Task: estimate the DFT-PBEsol result for ordered Sc$_{0.6}$Al$_{0.4}$N (R$\bar{3}$m) (+1.2% equibiaxial strain in (0001)).
Answer: lattice constant a 3.095 Å, lattice constant c 36.93 Å, density 4.209 g/cm³, mean distance to the nearest neighbour 2.151 Å, shortest distance from Sc to its first shell of neighbours 2.208 Å and longest distance from Sc to its first shell of neighbours 2.212 Å

Task: estimate the DFT-PBE result for Sc2Fe21B6 (Fm-3m).
Answer: lattice constant a 10.72 Å

Task: estimate the DFT (r2SCAN) result for ordered InP$_{0.5}$As$_{0.5}$ (Cm).
Answer: lattice constant a 18.49 Å, lattice constant b 4.249 Å, lattice constant c 8.500 Å, density 5.143 g/cm³, mean distance to the nearest neighbour 2.587 Å and β of the conventional cell 103.3 °

Q: What does DFT-PBE give for PtTi$_{4}$Si$_{3}$ (Pm)?
A: The lattice constant a is 5.081 Å, the lattice constant b is 3.696 Å, the lattice constant c is 6.687 Å, the density is 6.226 g/cm³, the mean distance to the nearest neighbour is 2.512 Å and the β of the conventional cell is 90.19 °.

Task: estimate the DFT-PBEsol result for Al$_{2}$GaN$_{3}$ (P3m1).
Answer: lattice constant a 3.136 Å, lattice constant c 15.18 Å, density 4.258 g/cm³ and mean distance to the nearest neighbour 1.904 Å

Q: What does DFT-PBEsol give for MgZn4O5 (P63mc)?
A: The lattice constant a is 3.248 Å, the lattice constant c is 25.96 Å, the density is 5.122 g/cm³ and the mean distance to the nearest neighbour is 1.973 Å.

Q: What does DFT-PBE give for Ti$_{2}$ZrSr$_{3}$O$_{9}$ (P4/mmm) (-1.5% equibiaxial strain in (001))?
A: The lattice constant a is 3.978 Å, the lattice constant c is 12.12 Å, the density is 5.140 g/cm³, the mean distance to the nearest neighbour is 2.134 Å, the shortest distance from O to its first shell of neighbours is 1.947 Å and the longest distance from O to its first shell of neighbours is 2.145 Å.

Task: estimate the DFT-PBEsol result for ordered Ge$_{2.5}$Si$_{0.5}$N$_{4}$ (R$\bar{3}$m) (-2.4% equibiaxial strain in (0001)).
Answer: lattice constant a 5.628 Å, lattice constant c 14.21 Å, density 6.432 g/cm³, mean distance to the nearest neighbour 1.880 Å, shortest distance from Ge to its first shell of neighbours 1.859 Å and longest distance from Ge to its first shell of neighbours 1.972 Å

Q: What does DFT-PBE give for layered hexagonal AlN (P6$_{3}$/mmc) ([0001] axis strained uniaxially by -1.2%)?
A: The lattice constant a is 3.322 Å, the lattice constant c is 4.137 Å, the density is 3.442 g/cm³, the mean distance to the nearest neighbour is 1.918 Å, the shortest distance from N to its first shell of neighbours is 1.918 Å and the longest distance from N to its first shell of neighbours is 2.069 Å.
Experiment gives unstrained AlN (wurtzite, P63mc) a density of 3.3 g/cm³ (298 K).

Task: estimate the DFT-PBEsol result for Al$_{3}$Ga$_{2}$InP$_{6}$ (Pm) (+0.5% equibiaxial strain in (010)).
Answer: lattice constant a 5.537 Å, lattice constant b 3.895 Å, lattice constant c 11.80 Å, density 3.398 g/cm³, mean distance to the nearest neighbour 2.381 Å and shortest distance from Ga to its first shell of neighbours 2.360 Å

Task: estimate the DFT-PBE result for Ge$_{2}$Bi$_{2}$Te$_{5}$ (Cm).
Answer: lattice constant a 13.83 Å, lattice constant b 6.197 Å, lattice constant c 9.762 Å, density 6.607 g/cm³, mean distance to the nearest neighbour 2.877 Å and β of the conventional cell 133.8 °
Experimentally, Ge2Bi2Te5 (trigonal, P-3m1) has a density of 7.244 g/cm³ (from X-ray cell).

Task: estimate the PBE+D3(BJ) result for BiPbPd (I4mm) (+1.5% equibiaxial strain in (001)).
Answer: lattice constant a 3.413 Å, lattice constant c 12.54 Å, density 11.88 g/cm³, mean distance to the nearest neighbour 2.958 Å, shortest distance from Bi to its first shell of neighbours 2.926 Å and longest distance from Bi to its first shell of neighbours 2.926 Å